AgCl4KMn [P21/m, no. 11] by r2SCAN+U+rVV10 => Cl 3p orbital occupancy per atom 5.6, DOS-weighted average of E − E_VBM over occupied Cl 3p states -2.33 eV
CaCuSn2 [Immm, no. 71] by r²SCAN => Cu 3d orbital occupancy per atom 9.7, occupied Cu 3d band centre relative to EF -3.49 eV, Sn 5s orbital occupancy per atom 1.6, occupied Sn 5s band centre relative to EF -7.41 eV, Sn 5p orbital occupancy per atom 3.2, occupied Sn 5p band centre relative to EF -2.79 eV
BO3Y [Cmcm, no. 63] by r²SCAN => Y 4d orbital occupancy per atom 1.1, DOS-weighted average of E − E_VBM over occupied Y 4d states -3.11 eV, B 2p orbital occupancy per atom 1.0, DOS-weighted average of E − E_VBM over occupied B 2p states -4.26 eV, O 2p orbital occupancy per atom 4.9, DOS-weighted average of E − E_VBM over occupied O 2p states -2.57 eV
CaLaPd2Pt6B2 [P6/mmm] by r²SCAN => La 5d orbital occupancy per atom 2.0, occupied La 5d band centre relative to EF -4.04 eV, La 4f orbital occupancy per atom 0.2, occupied La 4f band centre relative to EF -3.04 eV, Pd 4d orbital occupancy per atom 9.4, occupied Pd 4d band centre relative to EF -2.24 eV
AsOPdV [P4/nmm, no. 129] by r²SCAN => As 4p orbital occupancy per atom 3.6, occupied As 4p band centre relative to EF -3.39 eV, O 2p orbital occupancy per atom 4.9, occupied O 2p band centre relative to EF -5.59 eV
AcAl2AmO6 [P42/ncm, no. 138] by r²SCAN => Am 6d orbital occupancy per atom 1.0, DOS-weighted average of E − E_VBM over occupied Am 6d states -4.33 eV, Am 5f orbital occupancy per atom 6.3, DOS-weighted average of E − E_VBM over occupied Am 5f states -1.09 eV, O 2p orbital occupancy per atom 4.9, DOS-weighted average of E − E_VBM over occupied O 2p states -3.85 eV
La2Ir4Ga3Al [P-4m2] by r²SCAN => Ga 4s orbital occupancy per atom 1.1, occupied Ga 4s band centre relative to EF -7.18 eV, Ga 4p orbital occupancy per atom 2.1, occupied Ga 4p band centre relative to EF -3.41 eV, Al 3p orbital occupancy per atom 1.9, occupied Al 3p band centre relative to EF -3.80 eV
Hf2ScSn2 [P4/mbm, no. 127] by r²SCAN => Sc 3d orbital occupancy per atom 1.8, occupied Sc 3d band centre relative to EF -1.31 eV, Hf 5d orbital occupancy per atom 3.2, occupied Hf 5d band centre relative to EF -1.84 eV, Sn 5s orbital occupancy per atom 1.3, occupied Sn 5s band centre relative to EF -8.11 eV
AgLa4Ni3 [Pmm2, no. 25] by r²SCAN => Ag 4d orbital occupancy per atom 9.7, occupied Ag 4d band centre relative to EF -5.54 eV
Ba3In9Pd2 [Immm, no. 71] by r²SCAN => In 5p orbital occupancy per atom 2.3, occupied In 5p band centre relative to EF -2.58 eV
Ni8RhPt2 [C2/m] by r²SCAN => Ni 3d orbital occupancy per atom 8.8, occupied Ni 3d band centre relative to EF -2.25 eV, Rh 4d orbital occupancy per atom 8.4, occupied Rh 4d band centre relative to EF -3.15 eV, Pt 5d orbital occupancy per atom 9.0, occupied Pt 5d band centre relative to EF -3.99 eV
IrLa2Ni4Sb3 [P-4m2, no. 115] by r²SCAN => La 5d orbital occupancy per atom 2.3, occupied La 5d band centre relative to EF -2.71 eV, La 4f orbital occupancy per atom 0.2, occupied La 4f band centre relative to EF -1.92 eV, Ni 3d orbital occupancy per atom 8.9, occupied Ni 3d band centre relative to EF -1.96 eV
Al7GaLa8O24 [Pm-3m, no. 221] by r²SCAN => La 5d orbital occupancy per atom 1.1, DOS-weighted average of E − E_VBM over occupied La 5d states -2.60 eV, La 4f orbital occupancy per atom 0.2, DOS-weighted average of E − E_VBM over occupied La 4f states -1.61 eV, Ga 4s orbital occupancy per atom 0.4, DOS-weighted average of E − E_VBM over occupied Ga 4s states -6.52 eV
CaSi7N10 [Pc] by r²SCAN => Si 3p orbital occupancy per atom 1.1, DOS-weighted average of E − E_VBM over occupied Si 3p states -4.95 eV, N 2p orbital occupancy per atom 4.6, DOS-weighted average of E − E_VBM over occupied N 2p states -3.48 eV
GaPd2Pt [P4/mmm, no. 123] by r²SCAN => Pd 4d orbital occupancy per atom 9.2, occupied Pd 4d band centre relative to EF -2.84 eV, Pt 5d orbital occupancy per atom 9.0, occupied Pt 5d band centre relative to EF -3.04 eV, Ga 4s orbital occupancy per atom 1.2, occupied Ga 4s band centre relative to EF -6.54 eV
K2O4SiZn [Pca21, no. 29] by r²SCAN => O 2p orbital occupancy per atom 5.3, DOS-weighted average of E − E_VBM over occupied O 2p states -2.10 eV